* InSiS$_3$ in C2/m, monoclinic: mTASK (remark: doubtful) directionally averaged hole effective mass (harmonic mean) 1.307 m_0
* ordered Cd$_{0.75}$Zn$_{0.25}$S$_{0.25}$Te$_{0.25}$Se$_{0.5}$ in #38: HSE06 directionally averaged hole effective mass (harmonic mean) 0.281 m_0, excess enthalpy over a mechanical mixture of Amm2 Cd$_3$ZnSTe$_3$ and Amm2 Cd$_3$ZnSSe$_3$ 25.07 meV atom⁻¹